Within r2SCAN+rVV10, the etch step (*Ge)2(*SiH)GeH + HF(g) → (*Ge)(*SiH)GeHF + *GeH (HF breaking the Ge-Ge back bond) on Si0.5Ge0.5(100)-(2×1) with its dimer atoms each bearing one H (A = 1.22 nm² per surface cell) (remark: one random arrangement of the alloy) is found to have a Ge-F distance at the transition state (a bond that the reaction forms) of 2.07 Å, a Ge-H distance at the transition state (a bond that the reaction forms) of 1.90 Å, a F-H distance at the transition state (a bond that the reaction breaks) of 1.08 Å, a Ge-Ge distance at the transition state (a bond that the reaction breaks) of 3.15 Å and a lower bound on the transition state's imaginary frequency of 358 cm-1.